First-principles data

According to HSE06+D3, RbNaTe [P6_3/mmc, #194] has a magnetization M of 0.00 μB/atom. At the r2SCAN+rVV10 level, Th2FeSi3 [P6/mmm, #191] shows a magnetization M of 0.00 μB/atom. According to DFT (r2SCAN), Ca2RhBN2 [P4/mmm] has a magnetization M of 0.00 μB/atom. At the rev-vdW-DF2 level, Lu2SiI2 [R-3m, #166] shows a magnetization M of 0.00 μB/atom.